- gas-phase reaction Al(C2H5)2Br → Al(C2H5)Br + C2H5: ωB97M-V//PBE0-D3(BJ) (remark: not checked against measurements) heat of reaction, ΔH, at 298 K 326.5 kJ/mol
- amorphous In-Ga-Zn oxide (In:Ga:Zn = 10:1:1), O atom (bonded to 3 In; 3.99 Å from the defect) at interstitial H (charge -1; as a hydroxyl; nearest metals In at 2.5 Å, In at 2.6 Å, In at 2.8 Å, In at 2.8 Å and Zn at 3.4 Å): HSE06 on r2SCAN geometries (remark: such values missed their lab check; a learned potential made the glass; it may ionize in a larger cell; metals trap two of the electrons, and in HSE06 such forms are almost never as stable as charge +1) C_Q(¹⁷O) 3.87 MHz
- melt-quenched amorphous InGaZnO4 (quench rate 270 K/ps), Ga atom (neighbours O at 1.81, 1.83, 1.89 and 1.93 Å; H at 2.04 Å; nearest metal Zn at 3.13 Å; 2.04 Å from the defect) at interstitial H (charge 0; as H on metal; nearest metals Zn at 1.8 Å, Ga at 2.0 Å, Zn at 2.7 Å, In at 3.1 Å and Ga at 3.1 Å): LAK on r2SCAN geometries (remark: a learned potential made the glass; the structure isn't a minimum in HSE06; the isotropic part lacks core polarization; this form is never the stable one in HSE06) ⁶⁹Ga isotropic hyperfine coupling constant -142 MHz, principal ⁶⁹Ga hyperfine coupling constant of smallest magnitude -131 MHz, principal ⁶⁹Ga HFCC (middle in magnitude) -144 MHz, principal ⁶⁹Ga hyperfine coupling constant of largest magnitude -150 MHz
- CoSi2 (space group Fm-3m), (310) surface: optB88-vdW//rev-vdW-DF2 (remark: not checked against measurements) electron work function 4.84 eV; vs experiment: CoSi2 (Fm-3m): work function 4.55 eV (polycrystal)